First-principles data

orthorhombic Ca2In8Sn in Cmmm, Sc_Ca, 1 of 6 replaced
functional: PBEsol
energy of substitution: 0.15 eV

trigonal Ni2InGa2 in P-3m1
functional: r2SCAN
heat of formation: -0.29 eV per atom

cubic strontium titanium oxide
functional: evGW0@r2SCAN
computed maximum bandgap in the neighbourhood of the Fermi energy: 3.141 eV
computed highest occupied to lowest unoccupied eigenvalue gap: 3.141 eV
measured: band gap = 3.25 eV (perovskite, indirect)

CdIn2SnO6 in R3, Si substituting for In (site 1 of 2), 1 in 6
functional: PBEsol
energy of substitution: -1.45 eV

tetragonal Sc2FePt in P4/mmm, (110) facet, film 9.0 angstroms in thickness
functional: PBEsol+SOC
remark: doubtful: it includes the strain energy of another functional's geometry
surface energy: 1.82 J/m^2

orthorhombic Ca3MgO4 in Pmmm, Li_Mg, 1 of 4 replaced
functional: LDA
remark: doubtful: it includes the strain energy of another functional's geometry
energy of substitution: 3.31 eV

tetragonal Ta4Mo in I4/m
functional: LDA (VWN)
electronic DOS in a window of about ±0.2 eV centered on the Fermi energy: 1.074 states/eV per atom

trigonal Zr4Sb2AsP in P-3m1, neutral V_As, simulation box of 32 atoms
functional: PBEsol
electronic DOS in a window of about ±0.4 eV centered on the Fermi energy: 0.455 states/eV per atom